Computed values

Ce5Cu2Th2O16 [Fddd] / r²SCAN+U / shear modulus 70 GPa / Young modulus 186 GPa
UScC2 [R-3m] / r2SCAN / shear modulus 86 GPa / Young modulus 217 GPa